Calculated properties

1. Al₈SbAs₇ in F4̄3m, no. 216, niobium substituting for aluminum (NbAl), ordered alloy, 16e Wyckoff site, 4-fold As coordination, average bond length 2.48 Å: HSE06 distance between Nb and its nearest neighbor As in the +1 charge state 2.54 Å, off-center distance of the Nb dopant, charge state +1 0.05 Å, distance between Nb and its nearest neighbor As in the 0 charge state 2.57 Å, off-center distance of the Nb dopant, charge state 0 0.02 Å